Computed values

r²SCAN run on VFe4AlSi2 [R-3m] finished: root-mean-square displacement of V along one axis at 0 K = 0.036 Å, root-mean-square displacement of Fe along one axis at 0 K = 0.034 Å, root-mean-square displacement of Al along one axis at 0 K = 0.043 Å, root-mean-square displacement of Si along one axis at 0 K = 0.043 Å
r2SCAN+U and HSE06 run on ErFeO3 orthoferrite finished: optical permittivity ε_opt = 4.95, ionic part of the relative permittivity = 18.7, n = 2.22, optical anisotropy Δn = 0.057, reflectance in the transparent region below the gap = 0.144, electronic part of the polarisability (αel) = 7.50 Å³ per formula unit
r²SCAN run on Ba2Cu2ZrS5 [C2/m] finished: heat of formation = -1.68 eV per atom
r²SCAN run on RhAsS [P213] (remark: signs depend on the cell's orientation) finished: piezoelectric charge coefficient d14 = -1.6 pC/N